Simulation summary

formula  system  theory  remark  result
Al occupying one Ti site in a stack of orthorhombic-phase Hf0.5Zr0.5O2 between (111)-oriented TiN electrodes  in the terminating plane of the electrode at interface 1, site with 3 N, 1 O and 1 Zr bonded neighbors, sheet density 6.3×10¹³ cm⁻²  PBEsol  one site in one model; includes another atom's leaving its site; not checked against measurements  E^f with the electron chemical potential at the electrode Fermi level, referred to elemental fcc Al and hcp Ti 1.18 eV
substitutional F on the O site in the TiN(001)/m-HfO2(010)/TiN(001) MIM stack, O-rich by 3.7 per nm²  3-fold Hf-coordinated site in m-HfO2, 10.0 Å from the electrode's outermost plane at interface 1, 9.4×10¹³ cm⁻²  LAK  one site in one model; includes a wider rearrangement of the stack; not checked against measurements  defect formation energy at the electrode Fermi level, referenced to F2 and O2 molecules -0.16 eV